According to PBEsol on HSE06 geometries, a Si dangling bond (backed by two Si and one O) with added F (charge 0; 0.2 Å into the Si from the interface; nearest its centre are F at 0.8 Å, Si at 0.8 Å and O at 2.0 Å) in a stack of Al2O3 film on the Si(001) substrate (remark: atoms' shifts narrowly missed their lab check; one small model of the interface) has an initial-state Al 2p binding energy shift due to the defect, for a single atom 3.2 Å from the defect centre of -0.01 eV, an initial-state O 1s binding energy shift due to the defect, for a single atom 3.5 Å from the defect centre of 0.03 eV, an initial-state Si 2p binding energy shift due to the defect, for a single atom 3.5 Å from the defect centre of 0.04 eV, an initial-state Si 2p binding energy shift due to the defect, for a single atom 3.7 Å from the defect centre of 0.11 eV, an initial-state Al 2p binding energy shift due to the defect, for a single atom 3.7 Å from the defect centre of 0.01 eV and a mean initial-state O 1s core-level shift (CLS) in binding energy due to the defect for 2 atoms at 3.8 Å from its centre of -0.03 eV.
According to PBEsol on HSE06 geometries, an O vacancy with added N (charge +4; spin moment 1 μB; 0.4 Å into the amorphous Al2O3 from the interface; nearest its centre are N at 0.0 Å, O at 1.3 Å and O at 1.5 Å) in a stack of a-Al2O3/a-InGaZnO4 stack (remark: atoms' shifts narrowly missed their lab check; one small model of the interface; includes a wider rearrangement of the stack; an unsure alignment; atoms move off their sites; the passivant doesn't stay bonded at the defect) has an initial-state Al 2p binding energy shift due to the defect, for a single atom 2.8 Å from the defect centre of 1.52 eV, an initial-state O 1s binding energy shift due to the defect, for a single atom 3.1 Å from the defect centre of 0.36 eV, an initial-state In 3d binding energy shift due to the defect, for a single atom 3.2 Å from the defect centre of 0.67 eV, an initial-state Ga 2p binding energy shift due to the defect, for a single atom 3.3 Å from the defect centre of 0.79 eV, an initial-state O 1s binding energy shift due to the defect, for a single atom 3.3 Å from the defect centre of 0.98 eV and an initial-state In 3d binding energy shift due to the defect, for a single atom 3.5 Å from the defect centre of 0.54 eV.
According to PBEsol on HSE06 geometries, an O vacancy with added 2 F (charge 0; 0.9 Å into the amorphous Al2O3 from the interface; nearest its centre are F at 0.9 Å, F at 1.3 Å and Al at 1.6 Å) in a stack of a-Al2O3/(-201) β-Ga2O3 heterostructure (remark: atoms' shifts narrowly missed their lab check; one small model of the interface; the glass has partly ordered) has an initial-state Al 2p binding energy shift due to the defect, for a single atom 1.6 Å from the defect centre of 0.33 eV, an initial-state Al 2p binding energy shift due to the defect, for a single atom 2.4 Å from the defect centre of 0.48 eV, an initial-state Al 2p binding energy shift due to the defect, for a single atom 2.5 Å from the defect centre of -0.22 eV, an initial-state O 1s binding energy shift due to the defect, for a single atom 2.6 Å from the defect centre of 0.01 eV, an initial-state ΔBE(O 1s) due to the defect (single atom, lower ΔBE of 2 site types 2.7 Å from defect center) of -0.40 eV and a defect-induced chemical shift of the oxygen 1s binding energy (initial state, one atom, higher-valued of 2 environments at 2.7 Å from the defect centre) of -0.12 eV.
At the PBEsol on HSE06 geometries level, an O vacancy (charge -1; spin moment 1 μB; 1.8 Å into the amorphous Al2O3 from the interface at the C face (000-1) of 4H-SiC; nearest its centre are Al at 1.2 Å, Al at 1.8 Å and Al at 2.0 Å) in a stack of Al2O3 on 4H-SiC(0001) (remark: atoms' shifts narrowly missed their lab check; one small model of the interface) shows an initial-state Al 2p binding energy shift due to the defect, for a single atom 1.2 Å from the defect centre of -1.13 eV, an initial-state Al 2p binding energy shift due to the defect, for a single atom 1.8 Å from the defect centre of -0.95 eV, an initial-state Al 2p binding energy shift due to the defect, for a single atom 2.0 Å from the defect centre of -0.77 eV, an initial-state ΔBE(O 1s) due to the defect (single atom, lower ΔBE of 2 site types 2.4 Å from defect center) of -0.47 eV, a defect-induced chemical shift of the oxygen 1s binding energy (initial state, one atom, higher-valued of 2 environments at 2.4 Å from the defect centre) of -0.16 eV and an initial-state O 1s binding energy shift due to the defect, for a single atom 2.6 Å from the defect centre of -0.31 eV.
According to PBEsol on HSE06 geometries, an O vacancy with added N (charge -1; 5.4 Å into the amorphous Al2O3 from the interface; nearest its centre are N at 0.0 Å, Al at 1.8 Å and Al at 2.0 Å) in a stack of a-Al2O3/a-InGa3Zn2O8 stack (remark: atoms' shifts narrowly missed their lab check; one small model of the interface; includes a wider rearrangement of the stack) has an initial-state Al 2p binding energy shift due to the defect, for a single atom 1.8 Å from the defect centre of -0.33 eV, an initial-state ΔBE(Al 2p) due to the defect (avg. of 2 atoms, lower ΔBE of 2 site types 2.0 Å from defect center) of -0.49 eV, a defect-induced chemical shift of the aluminum 2p binding energy (initial state, one atom, higher-valued of 2 environments at 2.0 Å from the defect centre) of -0.40 eV, an initial-state Al 2p binding energy shift due to the defect, for a single atom 2.2 Å from the defect centre of -0.18 eV, an initial-state ΔBE(O 1s) due to the defect (single atom, lower ΔBE of 2 site types 2.6 Å from defect center) of -0.30 eV and a defect-induced chemical shift of the oxygen 1s binding energy (initial state, one atom, higher-valued of 2 environments at 2.6 Å from the defect centre) of 0.08 eV.
According to PBEsol on r2SCAN geometries, interstitial H (0.9 Å outside the electrode's outer plane; nearest its centre are H at 0.0 Å, Al at 1.8 Å and Ti at 2.0 Å) in a stack of amorphous HfO2 layer between (001)-oriented Ti3AlC electrodes (remark: atoms' shifts narrowly missed their lab check; one small model of the interface; the stack's own moments are left out) has an initial-state Al 2p binding energy shift due to the defect, for a single atom 1.8 Å from the defect centre of -0.02 eV, an initial-state ΔBE(Ti 2p) due to the defect (single atom, lower ΔBE of 2 site types 2.0 Å from defect center) of -0.08 eV, a defect-induced chemical shift of the titanium 2p binding energy (initial state, one atom, higher-valued of 2 environments at 2.0 Å from the defect centre) of 0.10 eV, an initial-state O 1s binding energy shift due to the defect, for a single atom 2.4 Å from the defect centre of -0.19 eV, an initial-state O 1s binding energy shift due to the defect, for a single atom 2.5 Å from the defect centre of -0.02 eV and an initial-state O 1s binding energy shift due to the defect, for a single atom 2.7 Å from the defect centre of -0.08 eV.